crystal, case, method, remark, result
wurtzite AlN with Zn on 8.33% of the cation sites and Hf on 8.33% of the cation sites, "(0001) film at +1% biaxial strain, one quasi-random Al40Zn4Hf4N48 cell, lowest unconstrained path found for polarization reversal in 48 formula units", LDA, not checked against measurements, barrier height for polarization switching 77.5 meV per formula unit
GaP, "P-site Sn, total magnetization (μB): 2 for q = +1, 1 for q = 0", DD-r2SCAN, "the spin is unsure; such barriers missed their lab check, and real ones can be far lower", "Marcus hole-capture barrier, q = 0 0.01 eV"